First-principles data

(11-20) Fe$_2$AsI surface (P-6m2), t$_{film}$ = 3.7 Å / GGA-PBEsol / surface energy γ: 0.39 J/m2